Computed values

| Compound | Case | Theory | Remark | Result |
|---|---|---|---|---|
| amorphous Si2N2O | reaction Si-O + NH3 → Si-NH2 + H-O of one molecule with one Si-O bond, at one 1.61 Å bond picked as typical, with the attacked Si bonded to 3 O and 1 N, and the leaving O to 2 Si at an angle of 122° to the bond | transition-state theory on r2SCAN+rVV10 | not checked against measurements; a learned potential made the glass; other bonds change too; may be several orders of magnitude too high; the attacked bond doesn't fully break; no tunnelling or back reaction | log10 of the rate per bond in s⁻¹ (in equilibrium with the gas at 1 bar, 25 °C) -45.8 |
| B/P co-doped amorphous silica (3 B and 2 P per 14 Si, Si₂₈B₆P₄O₇₅ supercell) | reaction P=O + NH3 → P(NH2)-OH of one molecule with one P=O bond, attack on P at one representative 1.45 Å double bond whose O is attached to 1 P, with P–O distances of 1.45, 1.56, 1.56 and 1.58 Å around the attacked atom | transition-state theory on r2SCAN+rVV10 | not checked against measurements; the glass is a bond-switching model; other bonds change too; may be several orders of magnitude too high; no tunnelling or back reaction | log10 of the rate per bond in s⁻¹ (in equilibrium with the gas at 1 bar, 25 °C) -19.5 |
| hydrogenated amorphous silicon, with 10% H (modelled as H12Si108) | reaction Si-H + H2 → Si-H + H2 of one molecule with one Si-H bond, at one 1.5 Å bond picked for a low transition state, with the attacked Si bonded to 1 H and 3 Si, and the leaving H to 1 Si | transition-state theory on r2SCAN+rVV10 | not checked against measurements; a learned potential made the glass; other bonds change too; some cells of the glass have a lower form; the highest of 2 saddles; a higher saddle may lie on the way; no tunnelling or back reaction | log10 of the rate per bond in s⁻¹ (in equilibrium with the gas at 1 bar, 400 °C) -7.9; log10 of the rate per bond in s⁻¹ (in equilibrium with the gas at 1 bar, 900 °C) -1.5 |
| amorphous MgSiO3 | reaction Mg-O + HF → Mg-F + H-O of one molecule with one Mg-O bond, at one 3.05 Å bond picked as typical, with the attacked Mg bonded to 5 O, and the leaving O to 2 Si at angles of 77° and 149° to the bond | transition-state theory on r2SCAN+rVV10 | not checked against measurements; a learned potential made the glass; other bonds change too; the search is unsure in glasses with a metal; the attacked bond doesn't fully break; counted from a lower form of the glass; no tunnelling or back reaction | log10 of the rate per bond in s⁻¹ (in equilibrium with the gas at 1 bar, 400 °C) 2.0; log10 of the rate per bond in s⁻¹ (in equilibrium with the gas at 1 bar, 900 °C) 3.5 |
| amorphous CaMgSi2O6 | reaction Mg-O + H2O → Mg-OH + H-O of one molecule with one Mg-O bond, at one 1.97 Å bond picked as typical, with the attacked Mg bonded to 6 O, and the leaving O to 1 Si, 1 Mg and 1 Ca at angles of 101° and 129° to the bond | transition-state theory on r2SCAN+rVV10 | not checked against measurements; a learned potential made the glass; other bonds change too; may be several orders of magnitude too high; the search is unsure in glasses with a metal; the attacked bond doesn't fully break; no tunnelling or back reaction | log10 of the rate per bond in s⁻¹ (in equilibrium with the gas at 1 bar, 25 °C) -9.0 |
| vitreous Hf₂Si₂O₅N₂ | reaction Si-O + HF → Si-F + H-O of one molecule with one Si-O bond, at one 1.59 Å bond picked as typical, with the attacked Si bonded to 2 O and 2 N, and the leaving O to 1 Si and 1 Hf at an angle of 171° to the bond | transition-state theory on r2SCAN+rVV10 | not checked against measurements; a learned potential made the glass; other bonds change too; the search is unsure in glasses with a metal; rough, as the saddle's unstable mode wasn't resolved; the attacked bond doesn't fully break; no tunnelling or back reaction | log10 of the rate per bond in s⁻¹ (in equilibrium with the gas at 1 bar, 400 °C) 0.9; log10 of the rate per bond in s⁻¹ (in equilibrium with the gas at 1 bar, 900 °C) 3.0 |
| amorphous SiO₂ (densified) | reaction Si-O + H2O → Si-OH + H-O of one molecule with one Si-O bond, scission of a representative 1.63 Å bond, with 4 O around the attacked silicon and 2 Si subtending 131° at the leaving oxygen | transition-state theory on r2SCAN+rVV10 | not checked against measurements; the glass is a bond-switching model; other bonds change too; the attacked bond doesn't fully break; no tunnelling or back reaction | log10 of the rate per bond in s⁻¹ (in equilibrium with the gas at 1 bar, 400 °C) -7.2; log10 of the rate per bond in s⁻¹ (in equilibrium with the gas at 1 bar, 900 °C) -2.0 |
| vitreous Al₂O₃ | reaction Al-O + H2O → Al-OH + H-O of one molecule with one Al-O bond, one bond selected for low TS and product energies, r = 1.83 Å, CN(attacked Al) = 5 O, CN(leaving O) = 3 Al, angles to the bond at the leaving atom 118° and 148° | transition-state theory on r2SCAN+rVV10 | not checked against measurements; a learned potential made the glass; other bonds change too; the search is unsure in glasses with a metal; includes a lasting rearrangement of the glass; no tunnelling or back reaction | log10 of the rate per bond in s⁻¹ (in equilibrium with the gas at 1 bar, 400 °C) 10.9; log10 of the rate per bond in s⁻¹ (in equilibrium with the gas at 1 bar, 900 °C) 8.2 |
| amorphous HfSiO4 | reaction Si-O + H2O → Si-OH + H-O of one molecule with one Si-O bond, at one 1.68 Å bond picked for a low product, with the attacked Si bonded to 4 O, and the leaving O to 2 Si at an angle of 130° to the bond | transition-state theory on r2SCAN+rVV10 | not checked against measurements; a learned potential made the glass; other bonds change too; may be several orders of magnitude too high; the search is unsure in glasses with a metal; no tunnelling or back reaction | log10 of the rate per bond in s⁻¹ (in equilibrium with the gas at 1 bar, 25 °C) -38.8 |